Simulation summary

Cu3Au-type PtCu$_3$
functional: DFT (PBEsol)
remark: doubtful
mean Fermi velocity: 5.143 10⁵ m/s